Computed values

Crystal  Symmetry  System  Theory  Total energy per atom referenced to zero strain [meV atom⁻¹]  Mean in-plane normal stress in the tension-positive convention [GPa]
YSc2InN4  Pmmm  +1.5% biaxial strain in the (010) plane  DFT (PBEsol)  6.193  5.346